Calculated properties

crystal; space group; theory; net magnetization [μB per atom]
PdFeS2; P-6m2; BEEF-vdW; 0.49